DFT results

GaInNAs(112̄0) surface (P3m1), 5.6 Å film by GGA-PBE → mean distance to the nearest neighbour 2.170 Å, distance between the film's outermost nuclei 4.791 Å, shortest distance between two atoms 1.913 Å